r²SCAN gives rhombohedral Si2TaTi (R-3m, no. 166) an average DOS within approximately ±0.2 eV of the Fermi level of 0.560 states/eV per atom and an average Fermi velocity of 4.401 10⁵ m/s.
SCAN predicts that hexagonal PbPt6Si2 (P-6, no. 174) has an average DOS within approximately ±0.2 eV of the Fermi level of 0.185 states/eV per atom.
PBEsol predicts that SrSn2Si2 (P-3m1) (+2.25% uniaxial strain along [0001], other dimensions held) (remark: doubtful) has an average DOS within approximately ±0.2 eV of the Fermi level of 0.275 states/eV per atom.
PBE predicts that trigonal Ba2Se6TiZr (P-3m1, no. 164) (at 4.5 gigapascals) has an average DOS within approximately ±0.2 eV of the Fermi level of 0.319 states/eV per atom.
LDA gives orthorhombic CoFeNi2 (Pmm2, no. 25) (uniaxially strained by -1% along [001]) an average DOS within approximately ±0.2 eV of the Fermi level of 1.101 states/eV per atom, an average Fermi velocity of 2.504 10⁵ m/s, a spin polarization near EF of -64.53 %, a maximum site-projected spin moment of 2.555 μ_B, an elastic strain energy of 0.936 meV per atom and an applied uniaxial stress (σ > 0 for tension) of -2.860 GPa.
LAK predicts that tetragonal CuHg2Ir (P4/mmm, no. 123) has an average DOS within approximately ±0.2 eV of the Fermi level of 0.377 states/eV per atom and an average Fermi velocity of 7.137 10⁵ m/s.
TPSS predicts that dhcp Pd (P63/mmc) has an average DOS within approximately ±0.2 eV of the Fermi level of 2.176 states/eV per atom, an average Fermi velocity of 2.338 10⁵ m/s and a ΔE vs. FCC of 10.82 meV per atom.
revTPSS predicts that hexagonal HgMn4Pb (P-6m2, no. 187) (biaxially strained by +2.4% in the (10-10) plane) has an average DOS within approximately ±0.2 eV of the Fermi level of 0.858 states/eV per atom, a spin polarization near EF of 10.09 % and a maximum site-projected spin moment of 3.678 μ_B.
revPBE predicts that face-centered cubic Au has an average DOS within approximately ±0.2 eV of the Fermi level of 0.295 states/eV per atom and an average Fermi velocity of 13.26 10⁵ m/s.
PBE predicts that orthorhombic AgB4Rh3 (Pmm2, no. 25) has an average DOS within approximately ±0.2 eV of the Fermi level of 0.612 states/eV per atom.
TPSS gives orthorhombic ordered W0.25Mo0.75 (Pmma, no. 51) an average DOS within approximately ±0.2 eV of the Fermi level of 0.564 states/eV per atom.
PBE gives rhombohedral C2NbTaV (R3m, no. 160) (uniaxially strained by +0.75% along [0001]) an average DOS within approximately ±0.2 eV of the Fermi level of 0.407 states/eV per atom, an elastic strain energy of 0.804 meV per atom and an applied uniaxial stress (σ > 0 for tension) of 2.712 GPa.
PBEsol gives TaSi2C3 (P3m1) (+1% biaxial strain in the (0001) plane, other dimensions held) an average DOS within approximately ±0.2 eV of the Fermi level of 0.384 states/eV per atom, an elastic strain energy of 3.685 meV per atom and a mean in-plane normal stress in the tension-positive convention of 5.144 GPa.
AM05 gives rhombohedral S2W (R-3m, no. 166) an average DOS within approximately ±0.2 eV of the Fermi level of 0.341 states/eV per atom and an average Fermi velocity of 4.568 10⁵ m/s.
PBE gives orthorhombic Nb3W2 (Fmmm, no. 69) (biaxially strained by +2% in the (001) plane, cell otherwise fixed) an average DOS within approximately ±0.2 eV of the Fermi level of 0.819 states/eV per atom.
PBEsol predicts that monoclinic Co4Fe3Mn (Cm, no. 8) (biaxially strained by +1.6% in the (001) plane) (remark: doubtful) has an average DOS within approximately ±0.2 eV of the Fermi level of 0.997 states/eV per atom.